[r²SCAN-D4//ωB97X-D3(BJ)] the gas-phase protolysis Ta(OH)Cl4 + H2O → Ta(OH)2Cl3 + HCl (remark: the same calculation in ωB97M-V missed its lab check on transition metals' reaction enthalpies): ΔrH(298 K) = -0.9 kJ/mol
[CCSD(T)//ωB97X-D3(BJ)] the gas-phase protolysis SiH2Cl2 + CH3SH → SiH2ClSCH3 + HCl: ΔrH(298 K) = 30.5 kJ/mol
[PBE0-D3(BJ)//ωB97X-D3(BJ)] the gas-phase protolysis MoH2(EtCp)2 + HCl → MoH(EtCp)2Cl + H2 (remark: the same calculation in ωB97M-V missed its lab check on transition metals' reaction enthalpies): ΔrH(298 K) = -51.8 kJ/mol
[PW6B95-D3(BJ)//ωB97X-D3(BJ)] gas-phase formation of Si(CH3)4 and Al(CH3)2F from SiF(CH3)3 and Al(CH3)3 via ligand exchange (remark: not checked against measurements): ΔrH(298 K) = -43.4 kJ/mol